Computed values

Within PBEsol+DMFT, CaIrRh (Imma, No. 74) is found to have a largest lasting moment of a d shell in the paramagnet of 0.101 μB, a largest instantaneous moment of a d shell of 1.170 μB and a mass enhancement of the quasiparticles of 1.098. VTl2F4 (I4/mmm) was studied in PBEsol+DMFT, where its largest lasting moment of a d shell in the paramagnet equals 2.957 μB and its largest instantaneous moment of a d shell equals 2.998 μB. Within PBEsol+DMFT, Hf2IrRh (Fm-3m, No. 225) is found to have a largest lasting moment of a d shell in the paramagnet of 0.091 μB, a largest instantaneous moment of a d shell of 1.211 μB and a mass enhancement of the quasiparticles of 1.044. Within PBEsol+DMFT, Ni3In2Se2 (R-3m) (-2.25% biaxial strain in the (11-20) plane) is found to have a largest lasting moment of a d shell in the paramagnet of 0.070 μB, a largest instantaneous moment of a d shell of 0.980 μB and a mass enhancement of the quasiparticles of 1.279. MnNi3Ga2 (P-3m1, No. 164) (+0.75% equibiaxial strain in (0001)) was studied in PBEsol+DMFT, where its largest lasting moment of a d shell in the paramagnet equals 3.528 μB and its largest instantaneous moment of a d shell equals 3.683 μB. Sc2Ru2Al (Immm, No. 71) was studied in PBEsol+DMFT, where its largest lasting moment of a d shell in the paramagnet equals 0.087 μB, its largest instantaneous moment of a d shell equals 1.457 μB and its mass enhancement of the quasiparticles equals 1.110. SnVS3Se (P3m1, No. 156) was studied in PBEsol+DMFT, where its largest lasting moment of a d shell in the paramagnet equals 1.054 μB, its largest instantaneous moment of a d shell equals 1.961 μB and its mass enhancement of the quasiparticles equals 1.968. Within PBEsol+DMFT, MoSe2 (molybdenum diselenide) (P-6m2, No. 187) is found to have a largest lasting moment of a d shell in the paramagnet of 0.018 μB and a largest instantaneous moment of a d shell of 1.756 μB.